ZnTa2Ti2 (Fmmm, orthorhombic) was studied in MACE-MPA-0 (machine-learned potential), where its formation enthalpy equals -0.04 eV per atom.

Within PBEsol, a (11-20)-oriented CdScCsBr6 surface (P312, trigonal) (7.0-Å-thick slab) is found to have a calculated minimum direct band gap of 3.150 eV.